Computed values

| Compound | Space group | Theory | Result | experiment |
|---|---|---|---|---|
| Zn4Ga4Mo3O16 | P63mc | DFT-HSE06 | theoretical energy gap 3.02 eV | - |
| YTeCl | C2/m | r2SCAN+rVV10 | magnetization M 0.00 Bohr magnetons per atom | - |
| PbNi(CN)4 | P2/c | DFT-HSE06 | theoretical energy gap 3.68 eV | - |
| GaZn2AgTe4 | I-4 | r2SCAN+rVV10 | density ρ 5.84 g/cc; formation energy with respect to competing phases 14 meV atom⁻¹; crystal binding energy relative to isolated atoms 2.85 eV per atom | - |
| 4H-SiC | P6_3mc | r2SCAN+rVV10 | density ρ 3.23 g/cc; formation energy with respect to competing phases -324 meV atom⁻¹; crystal binding energy relative to isolated atoms 6.59 eV per atom | density = 3.2 g/cm³ (4-layer polytype, ceramic, sintered, mixed 4H/6H, powder with 1.69 wt% O); SiC (phase not stated): cohesive energy = 1227.7 kJ/mol |
| ThCr2B6 | Immm | DFT-r2SCAN | room-temperature resistivity 16.7 uOhm cm | - |
| WMgSr2N4 | I-4 | r2SCAN with independent particles and HSE06's gap | independent-particle electronic dielectric constant 5.14; ν_d 18.4; polarization anisotropy of the absorption onset 0.41 eV; theoretical maximum solar cell efficiency for a film 500 nm thick 0.3 %; α at λ = 589 nm 0.00 per μm | - |
| TeI | R-3m | DFT-r2SCAN | density ρ 5.54 g/cc; formation energy with respect to competing phases 60 meV atom⁻¹; crystal binding energy relative to isolated atoms 1.80 eV per atom | TeI (β, C2/m): density = 5.56 g/cm³ (single crystal, X-ray density, X-ray diffraction) |